Relaxed structures from a DFT study of Sb on Al's site in InAl3P4 (P-43m)

They can include metastable forms and reference structures, such as a clean host or a free molecule. Learned potentials proposed many of the starting structures, and made any amorphous part.

A periodic cell (Al35In12P48Sb, charge +1, atomic moments summing to 0.5 μB), relaxed in r2SCAN:
96
Lattice="5.5794 11.1589 5.5794 5.5794 5.5794 -11.1589 -5.5794 11.1589 -5.5794" pbc="T T T"
Al 0.001 13.944 -13.946
P 4.104 12.624 -12.626
P 1.455 15.283 -12.611
Al 2.794 13.95 -11.153
In 0.026 16.701 -11.106
Al 2.838 19.505 -11.112
P 4.005 9.827 -9.821
P 1.445 12.63 -9.711
P -1.467 15.268 -9.691
P 4.127 15.284 -9.704
P 1.462 18.197 -9.69
P 7.04 18.194 -9.697
P 4.141 20.873 -9.689
P 7.038 23.776 -9.697
Sb 5.58 8.354 -8.366
Al 0.005 13.953 -8.372
Al 5.58 13.956 -8.367
Al 2.796 16.729 -8.361
Al 5.579 19.519 -8.368
Al 2.787 22.311 -8.357
Al 2.738 11.2 -8.342
P -1.441 12.612 -7.063
P 1.449 9.704 -7.027
P 4.113 12.627 -7.04
P 1.455 15.281 -7.036
P 7.032 15.281 -7.03
P 4.117 18.198 -7.039
P 1.451 20.859 -7.03
P 7.017 20.868 -7.046
P 4.118 23.779 -7.039
P 3.97 6.912 -6.902
P 7.153 9.831 -6.915
In -0.013 5.588 -5.575
In -0.003 11.175 -5.575
Al 8.366 13.948 -5.579
Al -2.728 13.975 -5.629
Al 2.783 13.955 -5.572
In 0.011 16.749 -5.586
In 5.567 16.736 -5.584
Al 2.789 19.527 -5.579
Al 8.319 19.5 -5.62
In 5.571 22.322 -5.579
Al 2.728 8.392 -5.519
In 5.542 11.216 -5.528
P -3.974 12.492 -4.256
P 1.435 7.026 -4.093
P -1.434 9.684 -4.138
P 4.121 9.701 -4.117
P 1.462 12.613 -4.118
P 7.044 12.63 -4.099
P -1.442 15.286 -4.127
P 4.124 15.28 -4.122
P 9.704 15.282 -4.121
P 1.467 18.189 -4.124
P 7.03 18.19 -4.12
P 4.128 20.857 -4.127
Al 2.793 5.578 -2.787
Al -0.004 8.367 -2.776
Al 5.578 8.369 -2.78
Al -2.732 11.106 -2.766
Al 2.783 11.153 -2.778
Al 0.009 13.947 -2.788
Al 5.561 13.942 -2.779
Al 2.79 16.729 -2.788
Al 8.307 16.68 -2.807
Al -2.732 16.783 -2.812
Al 0.018 19.529 -2.804
Al 5.575 19.527 -2.787
Al 2.794 22.312 -2.799
P 1.456 4.121 -1.457
P 4.118 7.037 -1.457
P -1.454 12.616 -1.457
P 4.11 12.611 -1.454
P 1.455 15.278 -1.453
P -1.436 18.219 -1.454
P 4.119 18.196 -1.463
P 1.471 20.851 -1.469
P 1.451 9.699 -1.449
P 7.005 15.262 -1.436
In 0.038 5.635 -0.042
Al 2.798 8.377 0.001
In 0.008 11.16 0.008
In 5.577 11.164 -0.001
Al 2.788 13.946 0.004
Al 8.363 13.938 0.004
In 0.009 16.742 -0.003
Al 2.79 19.518 0
P 1.466 7.046 1.464
P 4.132 9.703 1.455
P 7.035 12.612 1.462
P 4.124 15.279 1.456
Al 2.785 11.145 2.784
Al 5.579 13.946 2.785
Al 2.787 16.729 2.783
P 4.114 12.616 4.113
In 5.553 11.117 5.528

A periodic cell (Al17In6P24Sb), relaxed in r2SCAN with forces of up to 0.24 eV/Å left:
48
Lattice="-5.5794 -5.5794 5.5794 -5.5794 5.5794 5.5794 -5.5794 0 -11.1589" pbc="T T T"
Al -8.326 0.023 -8.352
P -6.949 1.519 -7.145
P -9.678 -1.458 -7.038
In -5.609 0.028 -5.651
Al -8.322 2.739 -5.653
Al -8.307 -2.807 -5.625
P -9.521 -4.373 -4.27
P -9.676 1.435 -4.164
P -7.012 -1.461 -4.137
Sb -10.593 -2.259 -3.352
Al -8.321 0.016 -2.796
Al -2.785 -0.027 -2.782
Al -11.112 2.771 -2.833
Al -5.546 2.76 -2.808
P -7.026 -4.144 -1.471
P -12.569 1.428 -1.506
P -7.007 1.471 -1.455
P -4.128 -1.461 -1.443
P -9.703 4.082 -1.44
P -9.529 -1.36 -1.248
In -11.2 0.003 0.039
In -5.6 -0.023 0
Al -8.369 2.767 0.005
Al -8.298 -2.869 0.083
P -12.591 -1.53 1.44
P -7.039 4.121 1.44
P -9.696 -4.181 1.459
P -7.024 -1.462 1.5
P -9.71 1.447 1.464
P -4.142 1.415 1.452
Al -5.58 2.786 2.747
Al -5.569 -2.782 2.813
Al -13.884 -0.119 2.832
Al -8.38 -0.001 2.792
Al -11.145 2.793 2.788
P -7.03 -4.141 4.13
P -9.717 -1.463 4.102
P -7.06 1.494 4.081
P -4.129 4.09 4.098
Al -8.444 -2.847 5.537
In -5.599 0.045 5.502
In -5.628 5.482 5.542
In -11.16 -0.017 5.57
Al -8.386 2.779 5.585
P -7.25 -1.33 6.881
P -9.744 1.464 7.027
P -7.049 4.088 7.047
Al -8.435 0.032 8.383

A periodic cell (Al17In6P24Sb, charge -1, atomic moments summing to 0.4 μB), relaxed in r2SCAN:
48
Lattice="-5.5794 -5.5794 5.5794 -5.5794 5.5794 5.5794 -5.5794 0 -11.1589" pbc="T T T"
P -7.256 1.174 -6.919
Al -8.343 -2.86 -5.554
In -5.527 -0.085 -5.625
Al -8.409 2.743 -5.598
P -9.683 -4.137 -4.094
P -6.982 -1.492 -4.141
P -9.718 1.412 -4.114
Al -8.23 0.048 -2.833
Al -2.771 -0.04 -2.848
Al -11.164 2.76 -2.799
Sb -11.506 -2.447 -2.468
P -4.092 -1.48 -1.488
P -12.593 1.417 -1.472
P -6.924 1.504 -1.508
P -9.654 4.086 -1.525
P -9.32 -1.283 -1.316
Al -8.326 2.769 -0.059
Al -8.227 -2.819 0.002
In -16.687 0.002 0.017
In -11.085 -0.034 -0.05
In -5.566 -0.029 -0.049
P -9.656 -4.153 1.376
P -12.587 -1.494 1.368
P -4.113 1.416 1.419
P -9.661 1.47 1.424
P -6.999 4.106 1.396
P -6.959 -1.47 1.474
Al -11.105 -2.781 2.681
Al -2.857 -0.141 2.741
Al -13.906 -0.025 2.711
Al -8.325 0.007 2.733
Al -5.561 2.778 2.74
Al -5.583 -2.84 2.8
Al -11.12 2.762 2.772
P -9.685 -1.462 4.003
P -7.034 -4.195 4.091
P -4.133 -1.57 4.133
P -12.56 1.403 4.082
P -7.003 1.455 4.074
P -4.123 4.103 4.091
Al -8.43 -2.853 5.453
In -11.101 -0.039 5.526
In -5.542 -0.019 5.513
Al -8.346 2.758 5.546
P -7.268 -1.324 6.765
P -9.718 1.46 7.004
P -7.016 4.082 6.993
Al -8.392 0.001 8.341

A periodic cell (Al35In12P48Sb, charge -1, atomic moments summing to 0.4 μB), relaxed in r2SCAN:
96
Lattice="5.5794 11.1589 5.5794 5.5794 5.5794 -11.1589 -5.5794 11.1589 -5.5794" pbc="T T T"
In 0.04 16.803 -16.671
P 1.453 18.266 -15.214
Al -0.001 13.952 -13.945
P 4.096 12.619 -12.606
P 1.464 15.292 -12.629
P 1.811 21.074 -12.464
In 0.002 11.171 -11.156
Al 2.775 13.955 -11.154
In 5.574 22.324 -11.155
In 0.004 16.701 -11.146
Al 2.892 19.542 -11.126
P 3.927 9.832 -9.908
P 1.423 12.653 -9.694
P -1.471 15.278 -9.684
P 4.129 15.28 -9.709
P 1.466 18.208 -9.733
P 7.04 18.177 -9.686
P 4.165 20.871 -9.647
Al -2.766 11.166 -8.354
Al 2.751 11.176 -8.377
Al 5.58 13.936 -8.375
Al -0.023 13.96 -8.355
Al 2.783 16.734 -8.389
Al 0.004 19.521 -8.379
Al 5.586 19.516 -8.356
Al 2.789 22.325 -8.359
Al 8.364 22.31 -8.37
Sb 5.177 8.708 -7.936
P 7.008 20.861 -7.054
P 1.45 9.694 -7.035
P -1.452 12.628 -7.027
P 4.13 12.601 -7.046
P 1.469 15.28 -7.046
P 7.03 15.268 -7.037
P 4.112 18.184 -7.047
P 1.455 20.859 -7.037
P 4.118 23.787 -7.028
P 3.82 6.744 -6.874
In -0.007 5.582 -5.559
Al -2.784 8.378 -5.574
In -0.012 11.149 -5.585
In 5.626 11.153 -5.597
Al 2.793 13.93 -5.592
Al 8.381 13.945 -5.582
In 0.031 16.748 -5.589
In 5.559 16.718 -5.589
Al 2.799 19.529 -5.584
Al 8.31 19.483 -5.643
Al 2.736 8.341 -5.547
Al -2.791 13.919 -5.534
P 4.142 9.685 -4.15
P 1.408 7.035 -4.063
P -1.459 9.709 -4.115
P 1.466 12.595 -4.13
P 7.04 12.636 -4.101
P -1.412 15.291 -4.142
P 4.109 15.265 -4.125
P 9.71 15.275 -4.137
P 1.478 18.206 -4.118
P 7.015 18.165 -4.127
P 4.13 20.863 -4.127
Al -0.003 2.783 -2.779
Al 2.776 5.569 -2.778
Al -0.041 8.371 -2.764
Al 2.789 11.116 -2.806
Al -2.8 11.195 -2.817
Al 0.014 13.943 -2.796
Al 5.533 13.902 -2.783
Al 8.256 16.598 -2.814
Al 2.79 16.73 -2.784
Al -2.65 16.81 -2.801
Al 5.577 19.52 -2.789
Al 0.062 19.587 -2.782
P 4.129 7.03 -1.464
P 1.456 9.685 -1.456
P -1.429 12.606 -1.46
P 4.081 12.583 -1.456
P 4.12 18.191 -1.453
P -1.375 18.276 -1.461
P 1.468 4.099 -1.442
P 6.946 15.205 -1.431
P 1.455 15.278 -1.447
P 1.476 20.91 -1.425
In 0.031 5.596 -0.029
Al 2.799 8.36 -0.003
In 0.014 11.151 -0.004
In 5.58 11.164 -0.005
Al 2.779 13.935 0.011
Al 8.356 13.943 0.014
P 4.138 9.696 1.447
P 1.48 7.03 1.463
P 7.034 12.602 1.469
P 4.116 15.269 1.463
P 1.461 18.199 1.46
Al 2.801 11.132 2.792
P 4.125 12.591 4.118

A periodic cell (Al17In6P24Sb, charge +2), relaxed in HSE06 with forces of up to 0.11 eV/Å left:
48
Lattice="-5.5794 -5.5794 5.5794 -5.5794 5.5794 5.5794 -5.5794 0 -11.1589" pbc="T T T"
P -7.084 1.387 -6.963
Al -8.338 -2.736 -5.615
In -5.52 -0.048 -5.528
Al -8.404 2.843 -5.54
P -9.655 -4.195 -4.195
P -7.037 -1.462 -4.111
P -9.709 1.457 -4.124
Sb -11.16 -2.785 -2.791
Al -8.329 0.044 -2.825
Al -2.792 -0.013 -2.79
Al -11.162 2.795 -2.789
Al -5.578 2.785 -2.77
P -4.121 -1.455 -1.453
P -12.615 1.457 -1.453
P -9.703 4.107 -1.453
P -7.031 -4.123 -1.448
P -9.654 -1.388 -1.383
P -7.035 1.455 -1.445
Al -8.33 -2.837 0.049
In -5.577 -0.012 -0.01
Al -8.363 2.783 0.011
In -11.199 0.05 0.058
P -4.131 1.456 1.45
P -9.708 -4.124 1.473
P -12.612 -1.455 1.469
P -7.034 -1.445 1.455
P -9.697 1.46 1.466
P -7.04 4.127 1.452
Al -2.824 -0.03 2.731
Al -5.586 -2.794 2.771
Al -13.915 -0.031 2.849
Al -8.37 -0.004 2.79
Al -11.146 2.786 2.806
Al -5.596 2.787 2.772
P -7.036 -4.124 4.108
P -4.127 -1.456 4.109
P -9.706 -1.448 4.124
P -7.044 1.459 4.115
P -4.123 4.114 4.11
Al -8.412 -2.837 5.534
In -5.54 0.049 5.519
In -5.639 5.531 5.526
In -11.162 -0.013 5.586
Al -8.378 2.783 5.571
P -7.088 -1.386 6.964
P -9.71 1.456 7.024
P -7.037 4.109 7.032
Al -8.415 0.045 8.405

A periodic cell (Al17In6P24Sb, charge +1, net moment 1 μB), relaxed in HSE06:
48
Lattice="-5.5794 -5.5794 5.5794 -5.5794 5.5794 5.5794 -5.5794 0 -11.1589" pbc="T T T"
P -7.155 1.324 -6.916
Al -8.325 -2.766 -5.61
In -5.538 -0.045 -5.537
Al -8.416 2.814 -5.545
P -9.584 -4.259 -4.243
P -7.031 -1.466 -4.106
P -9.72 1.448 -4.11
Sb -11.161 -2.79 -2.793
Al -5.572 -2.792 -2.769
Al -8.314 0.048 -2.805
Al -2.791 -0.013 -2.788
Al -11.16 2.798 -2.79
P -12.603 1.45 -1.47
P -9.7 4.116 -1.457
P -7.024 -4.13 -1.443
P -4.126 -1.452 -1.45
P -7.012 1.474 -1.442
P -9.575 -1.337 -1.334
Al -8.315 -2.813 0.05
In -11.182 0.044 0.042
In -5.581 -0.012 -0.006
Al -8.365 2.792 0.005
P -12.596 -1.474 1.448
P -4.139 1.449 1.448
P -7.035 4.131 1.449
P -9.695 -4.13 1.46
P -7.023 -1.435 1.478
P -9.702 1.473 1.464
Al -11.145 -2.795 2.784
Al -5.598 -2.794 2.796
Al -13.895 -0.042 2.824
Al -8.371 0.015 2.79
Al -2.844 -0.042 2.757
Al -5.593 2.788 2.77
P -7.047 -4.128 4.122
P -4.142 -1.477 4.132
P -9.716 -1.44 4.099
P -7.043 1.474 4.117
P -4.129 4.108 4.105
Al -8.428 -2.814 5.534
In -5.561 0.042 5.532
In -5.621 5.534 5.53
In -11.154 -0.013 5.581
Al -8.376 2.793 5.578
P -7.17 -1.333 6.913
P -9.731 1.475 7.023
P -7.038 4.12 7.035
Al -8.431 0.049 8.386

A periodic cell (Al17In6P24Sb), relaxed in HSE06:
48
Lattice="-5.5794 -5.5794 5.5794 -5.5794 5.5794 5.5794 -5.5794 0 -11.1589" pbc="T T T"
P -9.712 -1.479 -6.99
P -7.094 1.353 -6.957
Al -8.293 -2.815 -5.607
In -5.528 -0.045 -5.567
Al -8.395 2.778 -5.583
P -9.446 -4.364 -4.266
P -7.017 -1.47 -4.117
P -9.706 1.432 -4.128
P -12.609 4.119 -4.117
Sb -11.129 -2.77 -2.914
Al -8.325 0.016 -2.796
Al -2.762 -0.018 -2.776
Al -5.546 2.743 -2.824
Al -11.135 2.783 -2.808
P -7.004 -4.139 -1.454
P -4.117 -1.456 -1.451
P -12.58 1.443 -1.499
P -7.007 1.456 -1.46
P -9.671 4.1 -1.473
P -9.56 -1.381 -1.331
Al -8.299 -2.818 0.042
In -11.169 0.007 0.013
In -5.582 -0.02 0
Al -8.354 2.778 -0.006
P -12.557 -1.543 1.42
P -9.705 1.467 1.449
P -7.024 4.124 1.44
P -9.659 -4.16 1.451
P -7.03 -1.432 1.494
P -4.129 1.43 1.453
Al -5.616 -2.76 2.833
Al -13.825 -0.097 2.798
Al -8.383 0.02 2.788
Al -2.821 -0.042 2.792
Al -11.143 2.784 2.798
Al -5.587 2.778 2.758
P -9.738 -1.454 4.068
P -7.047 1.484 4.106
P -4.132 4.094 4.091
P -7.042 -4.125 4.157
Al -8.454 -2.784 5.536
In -11.13 -0.007 5.584
In -5.613 0.024 5.555
Al -8.374 2.794 5.589
In -5.573 5.531 5.554
P -7.327 -1.24 6.869
P -9.773 1.529 7.042
Al -8.476 0.084 8.373

A periodic cell (Al17In6P24Sb, charge -1, net moment 1 μB), relaxed in HSE06 with forces of up to 0.10 eV/Å left:
48
Lattice="-5.5794 -5.5794 5.5794 -5.5794 5.5794 5.5794 -5.5794 0 -11.1589" pbc="T T T"
P -7.358 1.241 -6.906
Al -8.312 -2.764 -5.635
In -5.608 0 -5.593
Al -8.45 2.787 -5.57
In -11.217 -0.057 -5.509
P -9.526 -4.28 -4.337
P -7.022 -1.471 -4.097
P -9.747 1.468 -4.116
P -12.584 -1.531 -4.028
Al -5.574 -2.793 -2.765
Al -2.807 -0.005 -2.795
Al -8.263 0.138 -2.838
Al -11.166 2.791 -2.786
Sb -10.721 -3.187 -2.337
P -7.035 -4.136 -1.462
P -12.611 1.451 -1.499
P -6.954 1.544 -1.471
P -9.708 4.135 -1.471
P -4.131 -1.451 -1.44
P -9.427 -1.155 -1.319
Al -8.338 -2.768 -0.002
In -5.608 -0.001 -0.002
In -11.165 0.057 0.009
Al -8.373 2.799 -0.018
P -9.69 -4.131 1.423
P -12.574 -1.498 1.413
P -4.152 1.46 1.437
P -7.022 -1.458 1.494
P -1.487 -1.459 1.472
P -9.691 1.483 1.475
P -7.041 4.126 1.45
Al -11.084 -2.76 2.757
Al -5.617 -2.824 2.821
Al -2.94 -0.079 2.777
Al -13.901 -0.038 2.758
Al -8.35 0.021 2.806
Al -5.586 2.783 2.787
P -7.098 -4.123 4.14
P -9.673 -1.441 4.124
P -7.018 1.461 4.148
P -4.206 -1.516 4.158
In -5.641 5.547 5.538
Al -8.351 -2.734 5.638
In -11.149 -0.006 5.577
Al -8.38 2.779 5.59
P -9.726 1.462 7.049
Al -8.358 -0.03 8.313
P -9.719 -1.448 9.673

A periodic cell (Al17In6P24Sb, charge -2), relaxed in HSE06 with forces of up to 0.11 eV/Å left:
48
Lattice="-5.5794 -5.5794 5.5794 -5.5794 5.5794 5.5794 -5.5794 0 -11.1589" pbc="T T T"
P -7.353 1.228 -6.898
Al -8.298 -2.766 -5.62
In -5.562 0.034 -5.628
Al -8.445 2.777 -5.584
P -9.477 -4.299 -4.322
P -6.987 -1.457 -4.115
P -9.756 1.466 -4.131
Al -8.257 0.137 -2.86
Al -2.788 -0.014 -2.763
Al -11.163 2.78 -2.785
Sb -10.648 -3.181 -2.302
P -7.004 -4.154 -1.454
P -12.621 1.45 -1.508
P -6.945 1.536 -1.48
P -9.692 4.107 -1.472
P -4.137 -1.455 -1.43
P -9.358 -1.124 -1.281
Al -8.368 -2.818 -0.036
In -11.17 0.042 -0.014
In -5.629 -0.015 0.013
In -0.049 -0.016 -0.012
Al -8.37 2.773 -0.023
P -12.574 -1.511 1.405
P -4.161 1.454 1.439
P -7.043 4.125 1.442
P -9.666 -4.155 1.456
P -7.053 -1.478 1.493
P -1.489 -1.455 1.482
P -9.701 1.476 1.467
Al -11.091 -2.777 2.733
Al -5.643 -2.799 2.841
Al -2.943 -0.078 2.795
Al -13.892 -0.036 2.775
Al -8.354 0.021 2.798
Al -11.153 2.782 2.811
Al -5.586 2.795 2.783
P -9.694 -1.444 4.091
P -7.026 1.477 4.134
P -7.098 -4.114 4.168
P -4.21 -1.52 4.174
Al -8.39 -2.705 5.629
In -5.67 -0.06 5.645
In -11.123 -0.009 5.586
Al -8.382 2.785 5.595
P -7.097 -1.476 7.087
P -9.754 1.505 7.06
Al -8.399 -0.01 8.29
P -9.73 -1.439 9.679

A periodic cell (Al17In6P24Sb, charge +2), relaxed in DD-RSH-CAM:
48
Lattice="-5.5794 -5.5794 5.5794 -5.5794 5.5794 5.5794 -5.5794 0 -11.1589" pbc="T T T"
P -7.086 1.386 -6.961
Al -8.339 -2.735 -5.615
In -5.519 -0.05 -5.528
Al -8.403 2.844 -5.54
P -9.653 -4.196 -4.197
P -7.04 -1.464 -4.108
P -9.707 1.46 -4.122
Sb -11.161 -2.785 -2.791
Al -8.329 0.044 -2.825
Al -2.792 -0.014 -2.79
Al -11.162 2.796 -2.789
Al -5.578 2.786 -2.77
P -4.118 -1.458 -1.455
P -12.617 1.459 -1.455
P -9.7 4.104 -1.456
P -7.033 -4.121 -1.45
P -9.651 -1.388 -1.383
P -7.037 1.457 -1.446
Al -8.33 -2.837 0.049
In -5.577 -0.012 -0.01
Al -8.363 2.783 0.011
In -11.2 0.051 0.059
P -9.705 -4.121 1.476
P -12.614 -1.456 1.472
P -7.036 -1.447 1.457
P -9.694 1.462 1.469
P -4.13 1.458 1.452
P -7.042 4.125 1.454
Al -2.823 -0.029 2.73
Al -5.586 -2.794 2.771
Al -13.916 -0.03 2.85
Al -8.37 -0.005 2.79
Al -11.146 2.786 2.806
Al -5.597 2.787 2.773
P -7.038 -4.121 4.105
P -9.703 -1.45 4.122
P -4.124 -1.458 4.105
P -7.047 1.461 4.113
P -4.121 4.111 4.107
Al -8.411 -2.837 5.534
In -5.539 0.05 5.518
In -5.64 5.53 5.524
In -11.162 -0.013 5.585
Al -8.378 2.783 5.571
P -7.091 -1.385 6.963
P -9.708 1.458 7.026
P -7.039 4.107 7.034
Al -8.415 0.045 8.405

A periodic cell (Al17In6P24Sb, charge +1, net moment 1 μB), relaxed in DD-RSH-CAM:
48
Lattice="-5.5794 -5.5794 5.5794 -5.5794 5.5794 5.5794 -5.5794 0 -11.1589" pbc="T T T"
P -7.158 1.327 -6.921
Al -8.325 -2.766 -5.611
In -5.54 -0.042 -5.534
Al -8.416 2.813 -5.546
P -9.58 -4.256 -4.239
P -7.033 -1.471 -4.104
P -9.716 1.451 -4.107
Sb -11.16 -2.79 -2.793
Al -8.313 0.046 -2.805
Al -2.79 -0.015 -2.789
Al -11.159 2.798 -2.79
P -4.125 -1.454 -1.451
P -12.606 1.454 -1.475
P -9.699 4.114 -1.458
P -7.027 -4.127 -1.449
P -7.015 1.477 -1.447
P -9.575 -1.339 -1.335
Al -8.314 -2.814 0.048
In -11.183 0.047 0.044
In -5.583 -0.009 -0.004
Al -8.365 2.791 0.003
P -12.598 -1.479 1.45
P -9.691 -4.127 1.463
P -7.025 -1.44 1.48
P -9.698 1.476 1.468
P -4.135 1.453 1.452
P -7.037 4.126 1.451
Al -11.143 -2.795 2.784
Al -5.597 -2.793 2.796
Al -13.895 -0.044 2.824
Al -8.371 0.012 2.789
Al -2.844 -0.044 2.757
Al -11.15 2.787 2.81
Al -5.591 2.788 2.77
P -7.05 -4.124 4.116
P -4.142 -1.479 4.131
P -9.715 -1.441 4.098
P -7.045 1.477 4.112
P -4.128 4.106 4.104
Al -8.428 -2.815 5.532
In -5.562 0.045 5.534
In -5.622 5.537 5.532
In -11.156 -0.01 5.583
Al -8.376 2.792 5.577
P -7.172 -1.338 6.915
P -9.727 1.478 7.027
P -7.04 4.115 7.038
Al -8.431 0.047 8.386

A periodic cell (Al17In6P24Sb), relaxed in DD-RSH-CAM:
48
Lattice="-5.5794 -5.5794 5.5794 -5.5794 5.5794 5.5794 -5.5794 0 -11.1589" pbc="T T T"
P -9.707 -1.482 -6.991
P -7.094 1.358 -6.961
Al -8.291 -2.815 -5.606
In -5.526 -0.044 -5.568
Al -8.395 2.778 -5.584
P -9.441 -4.366 -4.264
P -7.018 -1.47 -4.115
P -9.704 1.433 -4.127
P -12.612 4.118 -4.115
Sb -11.127 -2.767 -2.92
Al -8.326 0.016 -2.796
Al -2.761 -0.019 -2.775
Al -5.546 2.74 -2.824
Al -11.135 2.784 -2.809
P -7.005 -4.138 -1.454
P -4.115 -1.459 -1.454
P -12.583 1.446 -1.502
P -7.01 1.457 -1.462
P -9.669 4.098 -1.476
P -9.559 -1.384 -1.332
Al -8.298 -2.818 0.042
In -11.172 0.007 0.014
In -5.583 -0.021 -0.001
Al -8.355 2.778 -0.006
P -12.559 -1.548 1.423
P -9.705 1.468 1.449
P -7.025 4.122 1.441
P -9.656 -4.159 1.453
P -7.033 -1.432 1.497
P -4.128 1.432 1.455
Al -5.617 -2.757 2.834
Al -13.821 -0.099 2.799
Al -8.383 0.021 2.789
Al -2.821 -0.041 2.792
Al -11.143 2.784 2.798
Al -5.587 2.778 2.758
P -9.736 -1.457 4.064
P -7.048 1.485 4.106
P -4.131 4.091 4.089
P -7.044 -4.121 4.156
Al -8.456 -2.783 5.536
In -11.127 -0.008 5.585
In -5.613 0.021 5.556
Al -8.374 2.795 5.588
In -5.574 5.531 5.554
P -7.335 -1.241 6.874
P -9.772 1.534 7.044
Al -8.48 0.086 8.374

A periodic cell (Al17In6P24Sb, charge -1, net moment 1 μB), relaxed in DD-RSH-CAM with forces of up to 0.11 eV/Å left:
48
Lattice="-5.5794 -5.5794 5.5794 -5.5794 5.5794 5.5794 -5.5794 0 -11.1589" pbc="T T T"
P -7.362 1.246 -6.913
Al -8.311 -2.763 -5.636
In -5.605 0.004 -5.596
Al -8.452 2.788 -5.572
In -11.217 -0.06 -5.508
P -9.524 -4.277 -4.334
P -7.021 -1.47 -4.098
P -9.745 1.47 -4.115
P -12.578 -1.539 -4.018
Al -5.574 -2.793 -2.767
Al -2.806 -0.005 -2.793
Al -8.261 0.139 -2.84
Al -11.166 2.789 -2.786
Sb -10.719 -3.192 -2.332
P -7.036 -4.133 -1.464
P -12.615 1.452 -1.502
P -6.956 1.547 -1.473
P -9.706 4.131 -1.474
P -4.129 -1.454 -1.442
P -9.426 -1.159 -1.323
Al -8.339 -2.771 -0.003
In -5.609 -0.002 -0.003
In -11.168 0.057 0.009
Al -8.373 2.798 -0.018
P -9.688 -4.129 1.427
P -12.578 -1.5 1.415
P -4.151 1.463 1.437
P -7.027 -1.46 1.495
P -1.49 -1.461 1.476
P -9.69 1.484 1.476
P -7.043 4.124 1.453
Al -11.084 -2.759 2.758
Al -5.619 -2.824 2.82
Al -2.944 -0.08 2.775
Al -13.9 -0.038 2.76
Al -8.35 0.021 2.807
Al -5.585 2.784 2.788
P -7.101 -4.118 4.139
P -9.669 -1.444 4.122
P -7.019 1.463 4.148
P -4.205 -1.519 4.156
In -5.644 5.548 5.539
Al -8.35 -2.732 5.641
In -11.149 -0.007 5.576
Al -8.38 2.779 5.59
P -9.724 1.465 7.051
Al -8.358 -0.032 8.31
P -9.718 -1.447 9.671

A periodic cell (Al17In6P24Sb, charge -2), relaxed in DD-RSH-CAM with forces of up to 0.12 eV/Å left:
48
Lattice="-5.5794 -5.5794 5.5794 -5.5794 5.5794 5.5794 -5.5794 0 -11.1589" pbc="T T T"
P -7.358 1.232 -6.905
Al -8.296 -2.765 -5.62
In -5.561 0.037 -5.631
Al -8.447 2.777 -5.585
P -9.474 -4.295 -4.319
P -12.67 -1.486 -4.061
P -6.985 -1.456 -4.115
P -9.754 1.468 -4.129
Al -8.254 0.138 -2.862
Al -2.787 -0.015 -2.761
Al -11.163 2.78 -2.785
Sb -10.654 -3.175 -2.306
P -7.006 -4.152 -1.456
P -12.625 1.451 -1.512
P -6.947 1.538 -1.482
P -9.69 4.106 -1.475
P -4.135 -1.457 -1.432
P -9.353 -1.126 -1.284
Al -8.366 -2.819 -0.034
In -11.173 0.042 -0.015
In -5.631 -0.015 0.013
In -0.052 -0.015 -0.011
Al -8.37 2.773 -0.023
P -12.577 -1.515 1.406
P -4.161 1.457 1.44
P -7.045 4.124 1.444
P -9.664 -4.154 1.459
P -7.057 -1.48 1.496
P -1.493 -1.457 1.486
P -9.7 1.475 1.467
Al -11.09 -2.777 2.733
Al -5.644 -2.799 2.84
Al -2.948 -0.08 2.793
Al -13.89 -0.037 2.775
Al -8.353 0.023 2.8
Al -11.152 2.781 2.81
Al -5.587 2.796 2.784
P -9.69 -1.447 4.088
P -7.026 1.478 4.135
P -7.102 -4.11 4.168
P -4.209 -1.525 4.173
Al -8.389 -2.702 5.631
In -5.668 -0.063 5.647
In -11.122 -0.01 5.586
Al -8.382 2.786 5.594
P -9.751 1.507 7.062
Al -8.399 -0.012 8.288
P -9.729 -1.439 9.677

A periodic cell (Al17In6P24Sb, charge -1, atomic moments summing to 0.4 μB), relaxed in r2SCAN with forces of up to 0.12 eV/Å left:
48
Lattice="-5.5794 -5.5794 5.5794 -5.5794 5.5794 5.5794 -5.5794 0 -11.1589" pbc="T T T"
P -7.056 -1.461 -9.674
Al -8.369 0.013 -8.321
P -7.027 1.483 -7.096
P -9.706 -1.461 -7.005
Al -8.32 -2.801 -5.598
In -5.615 0.032 -5.638
Al -8.364 2.736 -5.634
P -9.445 -4.39 -4.28
P -7.016 -1.451 -4.129
P -9.702 1.45 -4.133
Sb -10.751 -2.402 -3.194
Al -5.577 -2.768 -2.778
Al -8.326 0.025 -2.793
Al -2.785 0.001 -2.772
Al -11.132 2.792 -2.812
P -7.022 -4.133 -1.457
P -12.588 1.453 -1.507
P -7.009 1.492 -1.461
P -4.128 -1.443 -1.438
P -9.699 4.107 -1.442
P -9.47 -1.307 -1.229
In -11.192 0.012 0.02
In -5.606 -0.002 0.005
Al -8.37 2.789 0.008
Al -8.287 -2.821 0.085
P -9.692 -4.157 1.442
P -12.582 -1.538 1.412
P -7.04 4.141 1.45
P -7.027 -1.423 1.528
P -4.149 1.431 1.468
P -9.725 1.479 1.465
Al -11.134 -2.808 2.749
Al -13.856 -0.117 2.811
Al -8.386 0.045 2.804
Al -5.59 2.798 2.767
Al -5.608 -2.757 2.854
P -9.745 -1.44 4.067
P -7.041 1.5 4.116
P -4.146 4.103 4.112
P -7.054 -4.118 4.174
Al -8.482 -2.784 5.549
In -11.142 0.005 5.586
In -5.615 0.002 5.585
Al -8.38 2.802 5.595
In -5.603 5.522 5.579
P -7.379 -1.247 6.864
P -9.778 1.534 7.047
Al -8.487 0.073 8.378
